Computed values

| Crystal | Space group | Functional | Result |
|---|---|---|---|
| BiK₆As | P4/mmm, #123 | DFT (PBE) | G_Hill 6.35 GPa; Young's modulus (Voigt–Reuss–Hill average) 16.31 GPa; single-crystal elastic constant C11 25.76 GPa; single-crystal elastic constant C12 1.03 GPa; single-crystal elastic constant C13 11.12 GPa |
| CoPt₂CrO₄ | P1̄, #2 | PET-OMat-S (machine-learned potential) | G_Hill 93.67 GPa; Young's modulus (Voigt–Reuss–Hill average) 242.2 GPa; νH 0.293; vL (polycrystal) 5.501 km/s; transverse sound velocity vt of the polycrystalline aggregate 2.976 km/s; elastic Debye temperature θD 443.4 K |